First-principles data

## Ag₂Ga₂S₃Te (C2), +1.5% biaxial strain in the (010) plane
HSE06 results
theoretical band gap: 1.88 eV

## YRuZn (P6̄m2)
PET-OMAD-S (machine-learned potential) results
remark: without LO-TO splitting
highest zone-center phonon frequency: 247 cm⁻¹

## Nb₃Ti₂Mo₄ (P3̄m1)
r²SCAN results
remark: doubtful
density of states within about 0.2 eV of the Fermi level: 0.995 states/eV per atom

## SrCaS2 (R-3m), +1% biaxial strain in the (10-10) plane
r²SCAN results
theoretical band gap: 2.82 eV

## CdGeTeO₆ (P312)
BEEF-vdW results
mean electron effective mass: 0.25 electron masses

## GaGe₂Sb (I4̄2d), at 3 GPa
r²SCAN results
lattice constant a: 5.827 Å
lattice constant c: 11.70 Å
density: 5.628 g/cm³
mean distance to the nearest neighbour: 2.480 Å
shortest distance from Sb to its first shell of neighbours: 2.632 Å
longest distance from Sb to its first shell of neighbours: 2.632 Å

## SrHg (Pm3̄m)
PBEsol results
bulk modulus: 34 GPa

## TaNbV (Imma)
r²SCAN results
volume: 16.7 Å³ per atom